GaAlO₃ (space group Cm)
functional: LAK
remark: doubtful: it includes the strain energy of another functional's geometry
ΔEf: -2.75 eV atom⁻¹

CoPtNi (space group P3m1)
functional: AM05
remark: doubtful: it includes the strain energy of another functional's geometry
ΔEf: 0.02 eV atom⁻¹

Co2TaNb5S12 (space group P321)
functional: PET-OMat-S (machine-learned potential)
ΔEf: -1.01 eV atom⁻¹

WSTe (space group R3m)
functional: PET-MAD-S 1.6 (machine-learned potential)
remark: doubtful: it includes the strain energy of another functional's geometry
ΔEf: -0.42 eV atom⁻¹

AlB₃N₂P₂ (space group Cm), 2D form, number of layers: 1
functional: PBEsol+D3
remark: doubtful: it includes the strain energy of another functional's geometry
ΔEf: -0.36 eV atom⁻¹

InGaSeTe (space group R3m)
functional: PBE+D3(BJ)
ΔEf: -0.35 eV atom⁻¹

CaZn₂Cu₃ (space group Cmmm)
functional: DFT (PBEsol)
ΔEf: -0.18 eV atom⁻¹

InTe (space group R3m), 2D form, number of layers: 1
functional: MACE-MPA-0 (machine-learned potential)
remark: doubtful: it includes the strain energy of another functional's geometry
ΔEf: -0.36 eV atom⁻¹

Hf₄Zr₂C₅N (space group Pm)
functional: DFT (PBE)
remark: doubtful: it includes the strain energy of another functional's geometry
ΔEf: -1.13 eV atom⁻¹

Hg2PI (space group R3m)
functional: PBE+D3(BJ)
ΔEf: -0.12 eV atom⁻¹

Cu4BiAs2PS4 (space group Pm)
functional: PET-MAD-S 1.6 (machine-learned potential)
ΔEf: -0.24 eV atom⁻¹

WRe₂S₃Se₃, 2D form
functional: DFT (PBEsol)
ΔEf: -0.45 eV atom⁻¹